Q: What does vdW-DF3-opt1 give for SrCaCu4Al6 (P6/mmm) (remark: doubtful)?
A: The density of states within about 0.4 eV of the Fermi level is 0.322 states/eV per atom.

Q: What does r²SCAN give for a Sr atom occupying a Ca lattice site in tetragonal Ca2IrSn8 intermetallic (P4/mmm, No. 123) (on 1 of 8 sublattice sites)?
A: The density of states within about 0.4 eV of the Fermi level is 0.364 states/eV per atom.

Q: What does SOGGA11 give for orthorhombic SnSi5CGe5 (Pmm2, No. 25)?
A: The density of states within about 0.4 eV of the Fermi level is 0.168 states/eV per atom.

Task: estimate the HSE03 result for tetragonal molybdenum boride (Mo3B2) (P4/mbm, No. 127).
Answer: density of states within about 0.4 eV of the Fermi level 0.417 states/eV per atom